First-principles data

| Crystal | Space group | Theory | Remark | ΔE$_{mix}$ vs. I$\bar{4}$3m Li$_{3}$BiO$_{4}$ and I$\bar{4}$3m Li$_{3}$TaO$_{4}$ [meV per atom] |
|---|---|---|---|---|
| Li$_{6}$TaBiO$_{8}$ | Fmm2, No. 42 | PBEsol0 | doubtful: it includes the strain energy of another functional's geometry | 0.193 |
| Li12Ta3BiO16 | R3m | SCAN | doubtful: it includes the strain energy of another functional's geometry | 0.864 |